RPBE//rev-vdW-DF2 gives the elementary step HCN* → CH* + N* on CN-covered Rh(111) with 2.0 preadsorbed CN per nm² (1.01 nm² cell) a transition-state energy relative to the adsorbed reactant of 0.89 eV, an E<sub>TS</sub> − E(separately adsorbed products) of 1.51 eV and a coverage-induced shift of the transition-state energy from its clean-surface value, both relative to the gas phase of 0.02 eV. r2SCAN+rVV10//rev-vdW-DF2 predicts that the reaction CHCHC* → C2H2* + C* on Ni/Si-terminated NiSi(010) (axes b < a < c) (remark: the same calculation in rev-vdW-DF2 missed its lab check; the barrier may be too low, as DFT didn't follow the whole path) has a transition-state energy relative to the adsorbed reactant of 1.36 eV. r2SCAN+rVV10//rev-vdW-DF2 predicts that Si<sub>2</sub>H<sub>6</sub>(a) → SiH<sub>3</sub>SiH<sub>2</sub>(a) + H(a) on the Mo(110) surface with a preadsorbed fluorine density of 10.7 atoms/nm² (1.12 nm² cell) (remark: the same calculation in rev-vdW-DF2 missed its lab check on clean surfaces' barriers; the layer rearranges into a higher form than its reference, and a lower one may exist; an adsorbed state may be short-lived; it may split as it lands; the layer has a lower arrangement that the search missed) has a transition-state energy relative to the adsorbed reactant of 0.03 eV. optB88-vdW//rev-vdW-DF2 predicts that the elementary step CCCHCCC* → CCHCC* + C2* on IrAl(110) with mixed Al/Ir termination (remark: the same calculation in rev-vdW-DF2 missed its lab check) has a transition-state energy relative to the adsorbed reactant of 1.49 eV. optB88-vdW//rev-vdW-DF2 predicts that the CH<sub>2</sub>NH* ⟶ CHNH* + H* dissociation on the mixed Ru/Si-terminated (110) facet of RuSi (CsCl type) (remark: the same calculation in rev-vdW-DF2 missed its lab check) has a transition-state energy relative to the adsorbed reactant of 0.76 eV and a TS energy vs. gas-phase reactant of -0.43 eV. RPBE//rev-vdW-DF2 predicts that the reaction NiCp(NO)* → Ni(Cp)* + NO* on Ni(111) has a transition-state energy relative to the adsorbed reactant of 0.38 eV and a TS energy vs. gas-phase reactant of -0.18 eV. r2SCAN+rVV10//rev-vdW-DF2 gives the reaction CH3NH* → CH3* + NH* on N/Ti-terminated TiN(100) (remark: the same calculation in rev-vdW-DF2 missed its lab check) a transition-state energy relative to the adsorbed reactant of 2.46 eV. r2SCAN+rVV10//rev-vdW-DF2 gives the reaction Ti(CH3CH(CH3)O)* → Ti(CH3C(CH3)O)* + H* on Si-terminated C49-TiSi2(021) (axes a < c < b) (remark: the same calculation in rev-vdW-DF2 missed its lab check; the barrier may be too low, as DFT didn't follow the whole path) a transition-state energy relative to the adsorbed reactant of 0.97 eV.